Within HSE06 hybrid DFT, Ti4InGeN2 (space group P-6m2, No. 187) (remark: doubtful: it includes the strain energy of another functional's geometry) is found to have a heat of formation of -1.2 eV/atom.

As substituting for O (site 1 of 2) in ScAlO3 perovskite (space group Pnma) (1 in 24) was studied in r2SCAN+D3(BJ)-ATM, where its calculated largest spacing between adjacent energy levels near the Fermi level equals 1.683 eV and its calculated E_LUMO − E_HOMO equals 1.108 eV.

Within DFT (PBEsol), Ge3Se4 (space group C2/m, No. 12) is found to have a DOS within ~0.2 eV of EF of 0.345 states/eV per atom.

La2Au6Al (space group P-3m1, No. 164) was studied in HSE06 hybrid DFT, where its DOS within ~0.2 eV of EF equals 0.360 states/eV per atom.

Within SCAN+rVV10, O_i^{0} in In4Al3Sb7 (space group Cm, No. 8) (42-atom simulation cell, with respect to the elemental phases) (remark: doubtful: it includes the strain energy of another functional's geometry) is found to have a formation energy of -2.5 eV.

Sn_P in PNF2 (space group Cmc2_1, No. 36) (on 1 of 8 sublattice sites) was studied in SOGGA, where its net spin magnetisation per cell equals 0.998 μ_B and its largest atomic spin magnetic moment equals 0.434 μ_B.

Within HISS, vanadium on the niobium site (next to 12 Cr, 3 Nb and 1 W) in Nb3WCr8 (space group P3m1, No. 156) (on 1 of 9 sublattice sites) (remark: doubtful: the cells may differ in a second way, such as a distortion that only some of them made, so their differences needn't come from the stated change) is found to have a DOS within ~0.4 eV of EF of 0.574 states/eV per atom.

ZrMoO4 (space group I4_1/amd, No. 141) was studied in r2SCAN meta-GGA, where its electron band mass equals 0.96 m_0.

Within HSE06 hybrid DFT, Pd_Si in TaSi2 (space group P3_212, No. 153) (on 1 of 18 sublattice sites) is found to have a DOS within ~0.4 eV of EF of 0.238 states/eV per atom.

A (110) film of Cs2RbScF6 (about 13 Å thick (on the ordered crystal's own axes), with H for the outermost F) was studied in r2SCAN meta-GGA, where its calculated smallest valence-to-conduction band gap at the same k-point equals 3.692 eV.

Within r2SCAN meta-GGA, Fe4Ge (space group I4/m, No. 87) is found to have a DOS within ~0.2 eV of EF of 0.544 states/eV per atom, a spin polarisation in the vicinity of the Fermi level of -29.99 % and a largest atomic spin magnetic moment of 2.508 μ_B.

Ti_Ru (site 2 of 2) in 6H-BaRuO3 (space group P6_3/mmc, No. 194) (on 1 of 6 sublattice sites) was studied in HSE06 hybrid DFT, where its spin polarisation in the vicinity of the Fermi level equals -95.63 %, its net spin magnetisation per cell equals 4 μ_B and its largest atomic spin magnetic moment equals 1.710 μ_B.

InGa3Se4Te2 (space group Cm, No. 8) was studied in vdW-DF2 (remark: doubtful: it includes the strain energy of another functional's geometry), where its heat of formation equals -0.4 eV/atom.

Within r2SCAN meta-GGA, N_i^{0} in SrMg8Zn4 (space group I4/mmm, No. 139) (periodic cell with 52 atoms) is found to have a displacement d_max of the most displaced host atom of 0.155 Å.

Bi_Hg in CdHgZn2Te4 (space group Cm, No. 8) (on 1 of 4 sublattice sites) was studied in r2SCAN+SOC, where its calculated largest spacing between adjacent energy levels near the Fermi level equals 0.420 eV and its calculated E_LUMO − E_HOMO equals 0.000 eV.

P_S (site 1 of 4) in Hf2ZrNbS8 (space group P-3m1, No. 164) (on 1 of 24 sublattice sites) was studied in PET-MAD-S 1.6 (machine-learned potential) (remark: doubtful: it includes the strain energy of another functional's geometry), where its substitutional energy equals 2.7 eV.